| compound | space group | functional | formation energy per atom [eV per atom] | observed |
|---|---|---|---|---|
| Ce2Ir5B2 | R-3m | PBE | -0.7 | - |
| ZnCdBaO3 | #12 | r2SCAN | -1.9 | - |
| SnAu2Cs | #63 | r2SCAN | -0.3 | - |
| Sn2Nb | #70 | r2SCAN+rVV10 | -0.2 | - |
| lanthanum diphosphide (LaP2) | #14 | r2SCAN+rVV10 | -1.3 | - |
| PdHf2H2 | #139 | r2SCAN | -0.6 | - |
| Pt3Si | #221 | PBE | -0.3 | Pt3Si (phase not stated): formation enthalpy -210.9 kJ/mol |
| InSrSiH | #164 | r2SCAN+rVV10 | -0.4 | - |
| ZrPuSb | #139 | r2SCAN+rVV10 | -0.7 | - |
| PrSmThAl4 | Pmmn | r2SCAN | -0.5 | - |
| PaGdBa2O6 | #14 | r2SCAN | -3.6 | - |
| PtPr2 | #62 | r2SCAN | -0.9 | - |
| Ba5Nb2O11 | #8 | r2SCANh | -3.0 | - |
| NiLuBC | #129 | r2SCAN | -0.6 | - |
| lithium chlorite (LiClO2) | #138 | r2SCAN+rVV10 | -0.8 | - |
| Pt2BaSi2 | #139 | r2SCAN | -0.8 | - |